Formula; Space group; System; Method; Remark; Result
Zn2SrRb2Se3S; Cm; -; PBEsol; -; E_form -1.18 eV per atom
Ni2YGe(10-10) surface; P63/mmc; 7.0 Å film; PBEsol; -; DOS within ~0.2 eV of EF 0.759 states/eV per atom
ordered Cd0.4Zn0.6O; R-3m; Hg_Cd, 1 in 8; LDA; doubtful: it includes the strain energy of another functional's geometry; energy of substitution 1.68 eV
Mo2Ta6Hf(100) surface; C2/m; 9.8 Å film; HSE06; -; E_vac − EF 3.92 eV
Bi4ScSbTe9; Cm; Ge_Bi (site 3 of 4), 1 in 12; rVV10; -; energy of substitution 0.58 eV
IrLaAs2(11-20) surface; R-3m; 4.1 Å film; optB88-vdW; -; calculated energy gap 0.00 eV
SnAgAsTe3; P21/m; -; r2SCAN; -; E_form -0.07 eV per atom
Zn3Pd(100) surface; I4/mmm; 7.4 Å film; PBEsol; -; DOS within ~0.2 eV of EF 0.293 states/eV per atom
AlZnMg6; C2/m; Li_Zn, 1 in 4; optB88-vdW; -; DOS within ~0.4 eV of EF 0.386 states/eV per atom
PdYMg2(001) surface; Cmcm; 4.1 Å film; r2SCAN; -; E_vac − EF 2.97 eV
Rh3Cu; R-3m; -; r2SCAN; -; "DOS within ~0.2 eV of EF 1.106 states/eV per atom; Fermi-surface average of vF 4.457 10⁵ m/s"
SrAs2Se4; P1; -; r2SCAN; -; "direction-averaged hole mass mh (harmonic mean) 1.037 m₀; Voigt–Reuss–Hill shear modulus 8.35 GPa; isotropic Young's modulus in the Voigt–Reuss–Hill (VRH) scheme 21.90 GPa; polycrystalline Poisson's ratio ν (Hill average) 0.311; polycrystalline longitudinal sound velocity 2.628 km/s; polycrystalline transverse sound velocity 1.376 km/s"
Ga3Pd4Y2Ge; P-4m2; neutral V_Pd (site 3 of 3), 30-atom cell, from the pure elements; PET-OMat-S (machine-learned potential); -; defect formation enthalpy ΔHf 1.38 eV
Ag2K3F7; Ccce; Zn_Ag, 1 in 4; SevenNet-0 (machine-learned potential); -; energy of substitution -3.51 eV
PtZrSi; Pnma; -; HSE06; -; calculated energy gap 0.00 eV
CoCuAl; P21/m; (100) surface, 7.7 Å film; r2SCAN+rVV10; -; magnetic moment 0.57 μB/atom
Sc3ZnAl3Ge2; P-62m; -; LDA; -; DOS within ~0.2 eV of EF 0.528 states/eV per atom
SnGeBi2Se5(010) surface; Cm; 11.6 Å film; LDA; -; electron affinity χ 4.03 eV
Zn5NbHf4(101) surface; P4/mmm; 13.0 Å film; r2SCAN; -; DOS within ~0.2 eV of EF 0.699 states/eV per atom
ZnPt2LaSi; P4/nmm; neutral C_i, 30-atom cell; r2SCAN+D3(BJ); -; DOS within ~0.4 eV of EF 0.518 states/eV per atom
Ge7Si5C2; R3m; P substituting for Ge (site 7 of 7), 14.3% P; r2SCAN; -; "lattice constant a 3.734 angstrom; c 63.28 angstrom; mean dopant–nearest-neighbour distance 1.817 angstrom; per-atom volume change ΔV/V0 -2.487 %"
monoclinic Nb6C5; C2/m; Hf_Nb (site 1 of 2), 1 in 18; BEEF-vdW; -; DOS within ~0.4 eV of EF 0.339 states/eV per atom
Pt4ScMgSi2; Amm2; neutral V_Si (6-fold site), 24-atom cell, from the pure elements; mBEEF; doubtful: it includes the strain energy of another functional's geometry; defect formation enthalpy ΔHf 2.50 eV
Ga3In3P4Sb2; Cm; -; r2SCAN; -; E_form -0.30 eV per atom